First-principles data

* ReO2Cl3⁻(g) → ReOCl3(g) + O⁻(g): ωB97M-V//ωB97X-D3(BJ) (remark: not checked against measurements) E_diss at 0 K 6.75 eV
* amorphous InGaZnO4 (cooled at 270 K/ps), In atom (with a share of the trapped electrons; neighbours O at 2.12, 2.13, 2.14 and 2.18 Å; nearest metal In at 3.08 Å; 1.67 Å from the defect) at an O vacancy (charge 0; the missing O was bonded to 2 In and 1 Ga; nearest metals In at 1.7 Å, In at 1.8 Å, Ga at 2.4 Å, Ga at 3.5 Å and In at 3.7 Å): DFT (r2SCAN) (remark: a learned potential made the glass; includes a lasting rearrangement of the glass) gain ΔN_s in sphere-integrated s-state occupation, referenced to the same atom in the defect-free system 0.07
* Pca2₁ ZrO2 with 12.5% Ce on the cation sites, film orientation (111), biaxial strain +2%, alloy model: one Zr28Ce4O64 SQS, domain state: single, tensor axes: 1 = long axis, 3 = P direction from the fluorite reference: r2SCAN+rVV10 (remark: not checked against measurements) elastic tensor component C44 74 GPa, elastic tensor component C55 58 GPa, elastic tensor component C66 90 GPa
* product complex of the gas-phase protolysis Cu(acac)2 + HI → Cu(acac)I + Hacac, doublet; Hacac: acetylacetone (enol), acac: acetylacetonate: r2SCAN-D4//ωB97X-D3(BJ) (remark: not checked against measurements) H(298 K) − ΣH(free reactants, 298 K) -58.5 kJ mol⁻¹
* monoclinic HfO2(010) between W(110) electrodes with 5.6 more O per nm², W atom (bonded to 2 O at 2.13 to 2.19 Å and 10 W at 2.64 to 3.25 Å; in the electrode's outer plane) in a stack: r2SCAN ΔSCF (remark: atoms' shifts narrowly missed their lab check; one small model of the interface) W 4f7/2 CEBE (zero at E_F, scale calibrated to one measured line) 31.23 eV, W 4f chemical shift from the mean binding energy in the electrode interior 0.14 eV
* nitrogen–sodium neutral-atom pair in isolation, b = 0 trajectory on the lowest electronic state found, as a function of relative translational energy: scalar-relativistic CCSD(T) (remark: not checked against measurements) minimum approach distance at an energy of 1 eV 1.633 Å, minimum approach distance at an energy of 3 eV 1.483 Å, minimum approach distance at an energy of 10 eV 1.194 Å, minimum approach distance at an energy of 30 eV 0.897 Å, minimum approach distance at an energy of 100 eV 0.640 Å, minimum approach distance at an energy of 300 eV 0.4519 Å
* amorphous 4:2:3 indium-gallium-zinc oxide, O atom (bonded to 1 In, 1 Ga and 1 Zn; 3.34 Å from the defect) (the lower in coupling of 2 such) at an O vacancy holding one H (charge -1; as H on metal; the missing O was bonded to 2 In and 2 Zn; nearest metals In at 2.1 Å, Zn at 2.2 Å, Zn at 2.3 Å, In at 2.4 Å and In at 2.8 Å): LAK on r2SCAN geometries (remark: such values missed their lab check; a learned potential made the glass; it may ionize in a larger cell; metals trap two of the electrons, and in HSE06 such forms are almost never as stable as charge +1) ¹⁷O NMR quadrupolar coupling parameter C_Q 3.84 MHz
* hydroxylated monoclinic HfO2 (-111) facet with 2.3 terminal OH and 2.3 μ-OH groups per nm², Cl atom (in Cl4Ta; bonded to Ta, and to Hf of the surface; Cl-Ta 2.44 Å, Cl-surface Hf 2.81 Å) of the adsorbed product of the step O-H* + TaCl5 → O-TaCl4* + HCl, surface concentration Γ = 0.76 nm⁻²: HSE06 ΔSCF on r2SCAN+rVV10 geometries (remark: not checked against measurements; the product may have lower forms) Cl 2p3/2 core-electron binding energy (CEBE) shift referenced to the mean CEBE of the inequivalent Cl atoms attached to Ta in an isolated TaCl5 molecule -2.23 eV
* reaction Al(iPr-amd)(CH3)* → Al(iPr-amd)* + CH3* on Al/Co-terminated CoAl(110), iPr-amd: N,N'-diisopropylacetamidinate: harmonic transition-state theory on r2SCAN+rVV10//rev-vdW-DF2 (remark: the same calculation in rev-vdW-DF2 missed its lab check on barriers; no saddle, as the path falls straight to the products; the slab's lower magnetic state isn't used) log10(k_1/s⁻¹), forward step, T = 200 °C 12.5, log10(k_1/s⁻¹), forward step, T = 300 °C 12.6, log10(k_1/s⁻¹), forward step, T = 400 °C 12.6, 300 °C reverse rate constant per site at unit coverages, log10(k/s⁻¹) 5.3
* alpha-quartz SiO2 in P3221, S on O's site next to interstitial O, charge +1, C1 symmetry, atom: the defect's O, with 1 S and 1 Si as neighbours: DFT (r2SCAN) S–O–Si bond angle 118 degrees
* MgO in Fm-3m, interstitial P diffusion, path: the lowest for long-range travel, charge +3: hybrid DFT (HSE06) (remark: a rival form or path lies close; not checked against measurements) lowest eigenvalue of the saddle-point elastic dipole tensor relative to the orientation-averaged ground state (positive for lattice expansion) -5.5 eV, intermediate principal component of the activation elastic dipole, saddle point minus orientation-averaged ground state (positive if it expands the crystal) 2.5 eV, max. principal value of the migration dipole tensor, transition state minus orientational average of the ground state (> 0 for expansion) 15.4 eV
* PF2(a) → PF(a) + F(a) on the Rh(211) facet: optB88-vdW//rev-vdW-DF2 (remark: not checked against measurements) reaction energy E_rxn, non-interacting separate adsorbates -0.69 eV